Calculations on Rb on the K site (site 1 of 2) in TlScK2Cl6 (No. 146) (substituted fraction x = 1/8) with DFT-PBEsol yield a substitutional energy of -0.03 eV.
With CHGNet 0.3.0 (machine-learned potential), we obtain for the Cu3Au-type SnNi3 (111) surface (film thickness 4.2 Å) a surface energy per unit area of 1.11 J/m².